Simulation summary

Calculations on CrHf2N3 in I4/mmm with HSE yield a density of states within about 0.2 eV of the Fermi energy of 0.167 states/eV per atom, a spin polarization ratio near the Fermi energy of -17.28 % and a largest single-site spin moment (m_max) of 3.049 Bohr magnetons. Calculations on an atomically thin sheet of CaS2O6 with r²SCAN+D3(BJ) yield a VBM depth below vacuum of 8.56 eV. With SevenNet-0 (machine-learned potential), we obtain for a neutral Ge-on-Pd antisite in Pd3Sr2Ge in R-3m (24-atom supercell, elemental reference states) an E_f of 0.52 eV. Calculations on S substituting for Sb (site 3 of 3) in GaBPSb in Cm (1 in 6) with r²SCAN yield a length of lattice vector a of 19.21 Å, a b-axis length of 3.774 Å, a lattice parameter c of 6.571 Å, an average nearest-neighbor distance at the 3-coordinate dopant site of 2.159 Å and an atomic volume change ΔΩ/Ω_0 of -1.567 %. Calculations on the (100) facet of AlZn2Mg2 in P4/mbm (film thickness 16.5 Å) with N12 yield a vacuum work function of 3.50 eV. With r²SCAN, we obtain for a slab cut parallel to the (11-20) plane of Ca2SF2 (thickness: approx. 10 Å, indexing: ordered cell, substitution: Zn for outermost Ca) a VBM depth below vacuum of 6.70 eV. With r²SCAN+D3(BJ), we obtain for a sheet of CdAt2 in P-3m1 (1 layer) a VBM depth below vacuum of 6.03 eV. With GGA-PBEsol, we obtain for a P-for-O substitution (site 3 of 3) in MgSeO4 in Pnma (on 1 of 32 sublattice sites) an energy of substitution of 4.92 eV. Calculations on CuCo8Sc3 in Cm with HSE yield a density of states within about 0.4 eV of the Fermi energy of 0.330 states/eV per atom, a spin polarization ratio near the Fermi energy of 3.91 % and a largest single-site spin moment (m_max) of 2.096 Bohr magnetons. Calculations on a F-for-O substitution in Bi2Sr5O2 in P4/mmm (on 1 of 8 sublattice sites) with r²SCAN yield a length of lattice vector a of 5.120 Å, a lattice parameter c of 10.04 Å, an average nearest-neighbor distance at the 5-coordinate dopant site of 2.691 Å and an atomic volume change ΔΩ/Ω_0 of 0.966 %. Calculations on a neutral K vacancy (site 1 of 2) in RbK2LaI6 in R3 (30-atom cell) with r²SCAN+D4 yield a net spin magnetisation per cell of 0.988 Bohr magnetons and a largest single-site spin moment (m_max) of 0.152 Bohr magnetons. With r²SCAN, we obtain for an Al-for-In substitution in InSc3C in R-3m (on 1 of 7 sublattice sites) (remark: doubtful: the average over energy may be far from the value at the Fermi level itself, and can even change the other way) a density of states within about 0.4 eV of the Fermi energy of 0.214 states/eV per atom. Calculations on Ti5In6 in Immm with HSE yield a density of states within about 0.4 eV of the Fermi energy of 0.489 states/eV per atom. Calculations on the (001) surface of YIrGa in Pnma (7.7 Å film) with DFT-LDA yield a vacuum work function of 2.66 eV. Calculations on GaIn2TeSe2 in Cm with SG4 yield a reciprocal of the direction-averaged inverse hole effective mass of 0.196 m_e. With HISS, we obtain for the (11-20) facet of PtMnBaO6 in P312 (film thickness 10.2 Å) a net spin moment of 0.11 μB per atom.